Calculated properties

Task: estimate the PET-OMat-S (machine-learned potential) result for Hf1 Mn3 Nb2 (P4/mmm).
Answer: modulus of rigidity (Hill average) 75.38 GPa, E_Hill 199.2 GPa, C11 349.9 GPa, C12 105.3 GPa, C13 103.6 GPa and C33 349.3 GPa

Task: estimate the EAM (force field) result for Ag1 Au1 Mg1 Zr1 (F-43m).
Answer: modulus of rigidity (Hill average) 26.97 GPa, E_Hill 75.11 GPa, C11 126.3 GPa, C12 111.6 GPa, C44 59.18 GPa and νH 0.393